First-principles data

We ran r2SCAN ΔSCF on r2SCAN+rVV10 geometries on a surface Ru atom (bonded to 9 Ru, and to Al of the adsorbate; level with the adsorbate-free surface's top heavy atom; one of 3 alike) beside the adsorbed product of the step AlMe2* → AlMe* + Me* (earlier: AlMe3 monomer dissociates at its bond to Me) on bare Ru(0001) slab (coverage = 0.99/nm2) (remark: its lab check passed, but had no case like this; one Me had left the Al atom beforehand, which the equation doesn't show; the product may have lower forms) and found that its Ru 3d5/2 BE (vs. E$_{F}$, one-point calibration to experiment) is 279.62 eV, its ΔE$_{B}$(Ru 3d5/2) relative to the substrate line is -0.38 eV, its initial-state contribution to the substrate-referenced ruthenium 3d5/2 binding-energy shift is -0.37 eV and its Ru 3d5/2 core-level shift from the substrate line (final-state part only) is -0.01 eV.